Calculated properties

AB-type thermal ALD process for Ir on Ir(211) (A = [Ir(chd)(EtCp)], B = N₂H₄), doses: 10 Pa for 2 s then 100 Pa for 10 s, with 5 s purges, chd: 1,3-cyclohexadiene; a mean-field microkinetic model on optB88-vdW//rev-vdW-DF2 (worse than guessing on published processes) (remark: this model missed its lab check; every site acts as a step edge in the model; the precursor already loosens a ligand as it lands; the model has no sink for the precursor's carbon, so any that stays limits growth; self-limited growth; growth that counts as self-limited may still rise with the dose); net Ir growth per cycle at 400 °C 13 atoms/nm²